DFT results

DFT (PBE) run on WTe2 (tungsten telluride), Br dopant on a Te site (site 1 of 2) in a sheet, with 4.17% bromine finished: D(E) averaged from about 0.4 eV below to about 0.4 eV above EF = 0.216 states/eV per atom
MS2 run on Sn (tin) [Cmce] finished: D(E) averaged from about 0.4 eV below to about 0.4 eV above EF = 0.543 states/eV per atom